Computed values

According to SevenNet-0 (machine-learned potential), Hf1 N2 Si1 V4 in #187 (remark: doubtful: the cell is unstable against strain in DFT) has a bulk modulus K of 179 GPa.
At the DFT (PBEsol) level, Be1 Hg1 Pb1 Se4 in #82 shows an elastic constant C44 of 24.60 GPa, a Poisson's ratio (Hill) of 0.306, a polycrystalline longitudinal sound velocity of 2.880 km s⁻¹, an aggregate shear-wave velocity V_S of 1.523 km s⁻¹ and a Debye temperature derived from elastic moduli of 170.7 K.
According to HSE06 hybrid DFT, Ag1 Al1 Ge1 O4 in #82 (+1.2% (001) biaxial strain) has a theoretical band gap of 2.40 eV.
At the HSE06 hybrid DFT level, CsBrF6 in R-3m shows a c-axis length of 16.05 Å, a mass density of 3.406 g/cm3 and a mean distance to the closest neighbouring atom of 2.048 Å.